Computed values

* orthorhombic Cu2Au2InSb (Imm2, orthorhombic): DFT (PBEsol) (remark: doubtful: the cell and its end members may not have kept one structure) E_mix (ref. Cu4InSb and Au4InSb, both F-43m) -29.02 meV per atom